First-principles data

| compound | symmetry | case | theory | remark | result |
|---|---|---|---|---|---|
| FeRh2Ge | Fm-3m | - | PBEsol | doubtful | near-Fermi-level density of states (DOS, window half-width ≈ 0.2 eV) 1.334 states/eV per atom |
| C11H17NO3 | P1 | - | HSE06+D3 | - | computed smallest direct gap 5.889 eV |
| ordered BiYTe1.5S1.5 | Pm | - | r²SCAN+rVV10 | - | computed smallest direct gap 0.883 eV |
| ilmenite NiTiO3 | R-3 | - | HLE17 | doubtful | effective mass of electrons 2.95 m₀ |
| HfNbCoSi2 | C2/m | -1.5% biaxial strain in the (010) plane | PBEsol | - | near-Fermi-level density of states (DOS, window half-width ≈ 0.2 eV) 0.579 states/eV per atom; strain-induced change in total energy 6.480 meV atom⁻¹; mean in-plane stress σ∥ (positive = tensile) -4.890 GPa |
| MoCoPt2 | Pmm2 | up-up-down-down magnetic structure | HISS | doubtful | ΔE with respect to the parallel-spin start -4.502 meV per Co atom |
| In4Hf2GeO12 | P1 | - | LDA | - | computed smallest direct gap 2.243 eV |
| BaBi2HfO6 | R3 | - | MACE-MPA-0+D3(BJ) (machine-learned potential) | - | elastic modulus C44 29.36 GPa; Voigt-Reuss-Hill Poisson ratio ν_VRH 0.441; vL (polycrystal) 3.825 km s⁻¹; polycrystalline shear wave velocity 1.244 km s⁻¹; Debye temperature (elastic) 165.7 K |
| CoGa2 | Fddd | - | PBEsol | - | formation energy from the elements -0.30 eV per atom |
| Ba2CaTaO6 | C2/m | +0.5% biaxial strain in the (001) plane | PBEsol | - | near-Fermi-level density of states (DOS, window half-width ≈ 0.2 eV) 0.973 states/eV per atom; strain-induced change in total energy 0.319 meV atom⁻¹; mean in-plane stress σ∥ (positive = tensile) 0.803 GPa |
| Cu2BiInSe4 | I-42m | - | vdW-DF3-opt2 | - | formation energy from the elements -0.25 eV per atom |
| Ba3Te2O9 | R-3m | - | r2SCAN | - | bulk modulus K 102 GPa |
| K2InYI6 | R3 | - | HSE06 | - | crystallographic density Dx 3.607 g/cm3; mean NN distance 3.177 Å; unit-cell edge length a 8.623 Å; lattice constant c 22.37 Å; average nearest-neighbor distance at the 6-coordinate Y site 3.039 Å |
| In3B2As2Sb3 | R3m | - | LDA | doubtful: it includes the strain energy of another functional's geometry | formation energy from the elements 0.46 eV per atom |
| NaAgC2N2 | R-3m | - | r2SCAN | - | effective mass of electrons 0.58 m₀ |
| Zr2TiS3Se3 | R3 | uniaxially strained by -0.5% along [11-20] | r²SCAN+D3(BJ) | - | strain-induced change in total energy 0.250 meV atom⁻¹; axial stress under uniaxial loading (tensile positive) -0.620 GPa |